With DFT (PBE), we obtain for orthorhombic TaTi (Cmmm, #65) a volume per atom of 17.7 Å³ per atom.
With DFT (PBE), we obtain for FeCoB2 (P21/m) (+0.75% uniaxial strain along [010]) a density of states N(E) averaged over approximately EF ± 0.2 eV of 0.653 states/eV per atom, a spin polarization near the Fermi level of -67.57 %, a maximum site-projected spin moment of 1.086 μB, a strain energy of 0.383 meV per atom and an axial stress under uniaxial loading (tensile positive) of 2.089 GPa.